Task: estimate the HSE06+D3(BJ) result for N1 O1 S2 (No. 2).
Answer: calculated smallest direct gap 3.457 eV

Task: estimate the GGA-PBEsol result for Cu4 La1 Zn2 (No. 139).
Answer: volume 14.9 Å³/atom